Simulation summary

compound, space group, case, method, remark, result
BaSrAgP, F-43m, -, r2SCAN meta-GGA, -, hole mass (harmonic mean over directions) 0.257 m_e; median energy of the optical transitions 1.400 eV
SnS₂ (stannic sulfide), #166, at 3 GPa, rev-vdW-DF2, -, hole mass (harmonic mean over directions) 0.638 m_e
C12H8AuN5O3, C2, -1.5% biaxial strain in the (001) plane, r2SCAN+D3(BJ), -, "hole mass (harmonic mean over directions) 2.121 m_e; energy relative to the unstrained cell 0.725 meV/atom; mean in-plane stress, positive in tension -0.500 GPa"
C₆N₆O₃, #4, +1.5% biaxial strain in the (001) plane, PBEsol+D3, doubtful, hole mass (harmonic mean over directions) 5.359 m_e
Al₅NPAs₃, #44, -, TASK, -, hole mass (harmonic mean over directions) 0.364 m_e
SrCu₃Ge₄O₁₂, #204, -, DFT (PBEsol), doubtful, hole mass (harmonic mean over directions) 4.484 m_e
OF₂ (oxygen difluoride), #62, at 2 GPa, rev-vdW-DF2, doubtful, hole mass (harmonic mean over directions) 4.080 m_e
N3Br, Cmc21, at 4 GPa, DFT-LDA, doubtful, hole mass (harmonic mean over directions) 2.780 m_e
Al₂SSe₂, #109, -3.6% uniaxial strain along [110], DFT (PBEsol), -, "hole mass (harmonic mean over directions) 0.557 m_e; energy relative to the unstrained cell 0.826 meV/atom; uniaxial stress, positive in tension -0.261 GPa"
C₆Al₂Cl₁₀N₂S₄, #2, +2% uniaxial strain along [001], rVV10, doubtful, hole mass (harmonic mean over directions) 3.223 m_e
C6H12N2PdS4, P-1, at 6 GPa, rev-vdW-DF2, -, hole mass (harmonic mean over directions) 1.981 m_e
N, P63/mmc, -, DFT-LDA, -, hole mass (harmonic mean over directions) 2.523 m_e